compound  system  method  remark  result
initially unpassivated, dimerized silicon (100) in the buckled p(2×2) structure, after adsorbing 10.2 chlorine atoms per nm²  1.18 nm² surface cell  r²SCAN+rVV10  a rebuilt layer, which a real surface needn't reach; from a provisional projection  mean ICOHP of the intact back bonds to Si before the modification (surface Si bonded to 1 Cl of the added atoms) -5.49 eV; mean ICOHP of the intact back bonds to Si after the modification (surface Si bonded to 1 Cl of the added atoms) -5.30 eV
restructured a-SiO2 terminated by free OH after adsorption of 4.1 HF molecules per nm²  1.45 nm² surface cell  r²SCAN+rVV10  a rebuilt layer, which a real surface needn't reach; from a provisional projection; one patch of a glass that a learned potential made  mean ICOHP of the intact back bonds to Si before the modification (surface O bonded to 1 H of the added atoms) -8.69 eV; mean ICOHP of the intact back bonds to Si after the modification (surface O bonded to 1 H of the added atoms) -9.11 eV